Simulation summary

Within r2SCAN+rVV10, Nb₃Co₂Al₃ (P-62m, No. 189) is found to have a density of states N(E) averaged over approximately E_F ± 0.2 eV of 0.353 states/eV per atom, a spin polarization near E_F of -6.41 % and a maximum spin magnetic moment on a single atom of 1.092 μB.
Co₄Cu₃Al (Cm, No. 8) was studied in LDA (VWN), where its density of states N(E) averaged over approximately E_F ± 0.2 eV equals 1.053 states/eV per atom, its spin polarization near E_F equals -55.82 % and its maximum spin magnetic moment on a single atom equals 1.410 μB.
Within MS2, PdIn (Pm-3m, No. 221) is found to have a density of states N(E) averaged over approximately E_F ± 0.2 eV of 0.325 states/eV per atom and an average Fermi velocity of 10.66 10⁵ m/s.
Ni2P (I4/mcm) was studied in SCAN, where its density of states N(E) averaged over approximately E_F ± 0.2 eV equals 0.557 states/eV per atom.
Within r2SCAN, Nb₂Cr₃N₅ (P-6m2, No. 187) is found to have a density of states N(E) averaged over approximately E_F ± 0.2 eV of 0.710 states/eV per atom.
Hf₂InN (P6₃/mmc, No. 194) was studied in HSE12, where its density of states N(E) averaged over approximately E_F ± 0.2 eV equals 0.244 states/eV per atom.
Within HSE06, W₃Co₂Al₃ (P-62m, No. 189) is found to have a density of states N(E) averaged over approximately E_F ± 0.2 eV of 0.369 states/eV per atom, a G_Hill of 75.14 GPa, a VRH-averaged elastic modulus E of 202.0 GPa, a second-order elastic constant C11 of 270.2 GPa, a second-order elastic constant C12 of 182.9 GPa and a second-order elastic constant C13 of 148.1 GPa.
MoW₂Se₃Te₃ (P3m1, No. 156) (at 2 GPa) was studied in HSE06, where its density of states N(E) averaged over approximately E_F ± 0.2 eV equals 0.221 states/eV per atom.